DFT results

compound & symmetry & theory & shear modulus [GPa] & Young's modulus [GPa] \\
\hline
MgCd & Pm-3m & r²SCAN & 10 & 29 \\